First-principles data

crystal, symmetry, case, functional, remark, result
Mg7Ni2O10, P4/mmm, -, DFT (r2SCAN), -, net magnetic moment μ 0.0 Bohr magnetons per atom
MgVMoO₄, "C222₁, No. 20", -, r2SCAN+U, -, maximum altermagnetic spin splitting 0.22 eV; average altermagnetic spin splitting 0.037 eV; altermagnetic (AM) stabilisation energy ΔE = min(E_non-AM) − min(E_AM) 1.7 meV per magnetic atom
Y3IrAl3Si2, P-62m, -, DFT-PBE, -, theoretical density 5.66 g/cm^3; E_hull (compound itself excluded from the hull) -28 meV/atom; E_coh per atom 5.24 eV/atom; N(E_F) 0.26 per eV per atom
FeS₂O₆F₂, "P1̄, No. 2", -, r2SCAN+U, the magnetic order is undecided, maximum on-site magnetic moment 3.51 Bohr magnetons; magnetic polarization J 0.30 T; energy advantage of parallel spin alignment over the best alternative arrangement -2 meV per magnetic atom
HoNiSb, "F4̄3m, No. 216", -, DFT-PBE, 4f moments left out, net magnetic moment μ 0.0 Bohr magnetons per atom
LuRh₂In, "Fm3̄m, No. 225", -, DFT (r2SCAN), -, net magnetic moment μ 0.0 Bohr magnetons per atom
MnNb2S4, Pc, -, a study of an altermagnet's splitting in HSE06 (with r2SCAN+rVV10's k-mesh correction), -, HSE06 mean altermagnetic band splitting 0.016 eV
NaLiC₂O₄, "P1, No. 1", -, hybrid DFT (HSE06), -, computed minimum direct band gap 5.41 eV; theoretical density 2.08 g/cm^3; E_hull (compound itself excluded from the hull) 73 meV/atom
Cs₂PtS₂, "Immm, No. 71", -, DFT-PBE, -, ΔH_f -0.9 eV/atom
Fe7NiN2, Amm2, -, DFT (r2SCAN), -, net magnetic moment μ 2.0 Bohr magnetons per atom
KMoO₃, "Pm3̄m, No. 221", compare: mixture, PBEsol against the same mixture, -, formation energy with respect to competing phases (PBEsol) -28 meV/atom
Cu₄SiS₄, "P4̄3m, No. 215", -, hybrid DFT (HSE06), -, computed minimum direct band gap 1.19 eV
SrB₄O₇, "Pmn2₁, No. 31", -, DFT (r2SCAN), -, computed minimum direct band gap 8.38 eV
BaAgSn₃, "I4mm, No. 107", -, DFT (r2SCAN), -, volume 29 Å^3/atom
(C4H8Se2)(C2I2), C2/m, -, r2SCAN+D4, -, volume 16 Å^3/atom
α-TiNI, "Pmmn, No. 59", -, r2SCAN+D4, -, net magnetic moment μ 0.0 Bohr magnetons per atom